Simulation summary

compound  space group  method  Hill shear modulus [GPa]  polycrystalline Young's modulus (Hill) [GPa]  elastic constant C11 [GPa]  elastic constant C12 [GPa]  elastic constant C13 [GPa]  elastic constant C33 [GPa]
ordered Cs0.5K0.5LaO2  P-6m2  PET-OMat-S+D3(BJ) (machine-learned potential)  31.37  81.49  149.8  54.97  27.93  103.7